| compound | symmetry | method | electronic density of states near the Fermi level (within about 0.4 eV) [states/eV per atom] | spin polarisation of the electronic states near the Fermi level [%] | highest Γ-point phonon frequency of the simulation cell [cm⁻¹] | highest spin moment of any atom [μB] |
|---|---|---|---|---|---|---|
| CaNi4S2O6 | P-3m1 | DFT-r2SCAN | 0.310 | 94.73 | 607.1 | 0.686 |